Crystal & Space group & Case & Functional & Remark & Result & observed \\
\hline
ordered Cs$_{0.4}$Li$_{0.6}$I & No. 12 & - & DFT-PBEsol & - & volume per atom 37.3 Å³/atom & - \\
Sc$_{3}$CoIn$_{2}$ & No. 123 & (110) surface, 9.0 Å thick & r²SCAN+rVV10 & - & density of states within about 0.2 eV of the Fermi energy 0.628 states/eV per atom; spin polarization around the Fermi energy -15.69 %; largest single-site spin moment (m$_{max}$) 1.575 μB & - \\
LaOH & No. 216 & (110) surface, 9.9 Å thick & r²SCAN+rVV10 & - & specific surface energy 0.97 J m⁻² & - \\
Ag7In2Ga2Sn & Cmmm & Cd substituting for Ag (next to 8 Ag and 4 Sn), 1 in 14 & BEEF-vdW & doubtful: it includes the strain energy of another functional's geometry & substitution energy E$_{sub}$ 0.05 eV & - \\
LaRhNiSnAs & No. 129 & - & DFT-HSE06 & - & density of states within about 0.4 eV of the Fermi energy 0.436 states/eV per atom & - \\
Mn$_{2}$CoZn & No. 216 & (110) surface, 6.0 Å thick & AM05 & doubtful & magnetization M 0.99 μB/atom & - \\
Y$_{3}$Sb$_{2}$Te & No. 164 & (11-20) surface, 8.6 Å thick & BLYP & doubtful & E$_{vac}$ − E$_{F}$ 2.95 eV & - \\
YPd2Ga & Pnma & (001) surface, 8.3 Å film & optPBE-vdW & doubtful: it includes the strain energy of another functional's geometry & specific surface energy 1.34 J m⁻² & - \\
In$_{2}$AlPSb$_{2}$ & No. 156 & - & DFT-HSE06 & - & calculated HOMO-LUMO energy gap ΔE$_{HL}$ 0.084 eV & - \\
LaZnSi & No. 187 & (11-20) surface, 16.7 Å thick & AM05 & - & density of states within about 0.2 eV of the Fermi energy 0.841 states/eV per atom & - \\
NiAu2 & I4/mmm & (110) surface, 8.0 Å film & DFT-PBEsol & doubtful & density of states within about 0.2 eV of the Fermi energy 1.299 states/eV per atom & - \\
BaO$_{2}$F & No. 160 & P$_{O}$ defect (4-fold site), site fraction 1/16 & AM05 & - & density of states within about 0.4 eV of the Fermi energy 0.742 states/eV per atom & - \\
Mn2Fe2Co3 & I4/mmm & - & DFT-PBEsol & - & bulk elastic modulus 226 GPa & - \\
SrIrZn$_{2}$ & No. 194 & (10-10) surface, 11.2 Å thick & SevenNet-l3i5 (machine-learned potential) & - & specific surface energy 0.75 J m⁻² & - \\
ordered Rb$_{2}$AgAsSe$_{0.25}$S$_{3.75}$ & No. 1 & - & DFT-HSE06 & - & a 7.842 angstrom; cell parameter along the b axis 11.29 angstrom; c-axis length 11.60 angstrom & - \\
Zn2TeSe & P4mm & - & r²SCAN+rVV10 & - & G$_{VRH}$ 16.68 GPa; isotropic Young's modulus in the Voigt–Reuss–Hill (VRH) scheme 40.83 GPa; enthalpy of mixing ΔH$_{mix}$ from the P4/nmm end members ZnTe and ZnSe 12.76 meV per atom; Poisson's ratio (Voigt–Reuss–Hill average) 0.224 & - \\
LaAlSi$_{2}$ & No. 164 & (11-20) surface, 4.2 Å thick & DFT-r2SCAN & - & mean nearest-neighbour distance 2.588 angstrom; height difference between the highest and lowest nuclei in the film 2.318 angstrom; shortest interatomic distance d$_{min}$ 2.441 angstrom & - \\
ordered Ga$_{0.75}$Al$_{0.25}$P$_{0.25}$As$_{0.75}$ & No. 156 & - & DFT-r2SCAN & - & volume per atom 22.1 Å³/atom & - \\
fcc palladium & - & - & WC & - & density of states within about 0.4 eV of the Fermi energy 1.802 states/eV per atom & - \\
SrPb$_{3}$Ti$_{4}$O$_{12}$ & No. 38 & Sb$_{Pb}$ defect (site 1 of 3), site fraction 1/6 & r²SCAN+rVV10 & doubtful: the moment doesn't fit the electron count, so bands are partly filled on this k-mesh & net spin magnetisation per cell 0.778 μB; largest single-site spin moment (m$_{max}$) 0.148 μB & - \\
Ti$_{5}$C$_{3}$Si$_{2}$ MAX phase & - & Ta$_{Ti}$ defect (site 1 of 3), site fraction 1/20 & DFT (LDA) & - & density of states within about 0.4 eV of the Fermi energy 0.348 states/eV per atom & - \\
TaPd$_{2}$ & No. 139 & (001) surface, 8.4 Å thick & DFT (LDA) & - & calculated bandgap energy 0.00 eV & - \\
Nb$_{2}$MnPd & No. 123 & Co$_{Pd}$ defect, site fraction 1/8 & DFT-HSE06 & - & density of states within about 0.4 eV of the Fermi energy 0.462 states/eV per atom & - \\
Au$_{2}$AgZn & No. 123 & (110) surface, 4.2 Å thick & DFT-HSE06 & doubtful & density of states within about 0.2 eV of the Fermi energy 0.196 states/eV per atom & - \\
Ni$_{2}$As & No. 225 & - & HSEsol & - & density of states within about 0.2 eV of the Fermi energy 0.594 states/eV per atom; average electron speed at the Fermi level 6.468 10⁵ m/s & - \\
W$_{3}$AgRh$_{8}$ & No. 1 & distant dopant pair & DFT-PBEsol & doubtful: the average over energy may be far from the value at the Fermi level itself, and can even change the other way & density of states within about 0.4 eV of the Fermi energy 0.695 states/eV per atom & - \\
Ta2V2CN3 & P3m1 & (11-20) surface, 4.7 Å film & DFT-PBEsol & - & specific surface energy 1.57 J m⁻² & - \\
sodalite-type tetracalcium trialuminate & - & Fe$_{Al}$ defect, site fraction 1/12 & rMS-RPBEl & - & net spin magnetisation per cell 5 μB; largest single-site spin moment (m$_{max}$) 4.008 μB & - \\
ordered ZrCuGe$_{0.5}$Si$_{0.5}$P & No. 115 & neutral Zr$_{i}$ defect, 32-atom host supercell & HSE03 & - & density of states within about 0.4 eV of the Fermi energy 0.235 states/eV per atom & - \\
ordered Hf$_{0.5}$Zr$_{0.5}$S$_{1.25}$Te$_{0.75}$ & No. 1 & neutral Te$_{S}$ defect (site 4 of 5), 24-atom cell, μ$_{i}$ = μ$_{i}$(pure element) & HSE06+D3(BJ) & doubtful: it includes the strain energy of another functional's geometry & formation energy 1.24 eV & - \\
CuPbAsS$_{3}$ & No. 31 & neutral As$_{S}$ defect (site 4 of 4), 24-atom host supercell & SCAN+rVV10 & - & calculated largest energy gap near the Fermi level 0.800 eV; calculated HOMO-LUMO energy gap ΔE$_{HL}$ 0.000 eV & undoped CuPbAsS3 (orthorhombic, Pmn21): band gap = 1.31 eV \\
HfPt$_{3}$S$_{8}$ & No. 12 & Bi$_{Pt}$ defect (site 2 of 2), site fraction 1/9 & r²SCAN+D3(BJ) & - & calculated largest energy gap near the Fermi level 0.309 eV; calculated HOMO-LUMO energy gap ΔE$_{HL}$ 0.018 eV & - \\